With DFT-r2SCAN, we obtain for P substituting for Se (site 1 of 2) in Pb8S5Se3 (P2/m) (1 in 6) (remark: doubtful) a total magnetization of the cell of 0.333 μB and a largest atomic spin magnetic moment of 0.102 μB. With rev-vdW-DF2, we obtain for CaMgP$_{2}$Te$_{6}$ (R3) a directional harmonic mean hole mass ⟨1/m$_{h}$*⟩⁻¹ of 0.756 m_0.